Task: estimate the HSE06 result for AlBO3 [C2/c, #15].
Answer: position of the strongest Raman peak above 50 cm⁻¹ (HSE06) 615 cm^-1, HSE06 differential Raman cross section per unit volume of the most intense peak above 50 cm⁻¹ 3.8 10⁻⁹ per cm and steradian, HSE06 Raman efficiency summed over all non-longitudinal modes above 50 cm⁻¹ 14.8 10⁻⁹ per cm and steradian, fraction of the total integrated Raman intensity in the strongest peak (HSE06) 26 % and frequency of the highest optical mode at Γ calculated with the HSE06 hybrid functional, neglecting LO–TO splitting 1109 cm^-1